DFT (r2SCAN) run on HfSeS [P-3m1] finished: formation energy = -1.68 eV/atom